We ran r²SCAN molecular dynamics on the recoil ejection of O from the surface of pristine W(110) after an uptake of 14.2 O atoms nm⁻² (0.85 nm² slab at 0 K, outermost O with 3 bonds to substrate W, launched at 7.217 eV along the outward normal, single run) and found that its net upward shift of the oxygen atom 6.04 fs into the trajectory is 0.53 angstrom, its net upward shift of the oxygen atom 13.99 fs into the trajectory is 1.05 angstrom, its net upward shift of the oxygen atom 26.02 fs into the trajectory is 1.57 angstrom, its net upward shift of the oxygen atom 43.04 fs into the trajectory is 2.07 angstrom and its net upward shift of the oxygen atom 64.04 fs into the trajectory is 2.54 angstrom.
We ran r²SCAN molecular dynamics on the recoil ejection of O from the surface of pristine Al(111) after an uptake of 14.5 O atoms nm⁻² (0.83 nm² slab at 0 K, outermost O with 3 bonds to substrate Al, launched at 11.43 eV along the outward normal, single run) and found that its net upward shift of the oxygen atom 56.41 fs into the trajectory is 3.55 angstrom.
We ran r²SCAN molecular dynamics on the recoil ejection of O from the surface of bare rutile TiO2(110) (kick along the outward normal to the O atom, which has 2 O-Ti bonds to the surface and is outermost, 1.15 nm² cell at 0 K, one trajectory after a recoil of 8.89 eV) and found that its net upward shift of the oxygen atom 5.4 fs into the trajectory is 0.54 angstrom, its net upward shift of the oxygen atom 12.06 fs into the trajectory is 1.06 angstrom, its net upward shift of the oxygen atom 21.29 fs into the trajectory is 1.59 angstrom, its net upward shift of the oxygen atom 31.62 fs into the trajectory is 2.02 angstrom and its net upward shift of the oxygen atom 48.28 fs into the trajectory is 2.54 angstrom.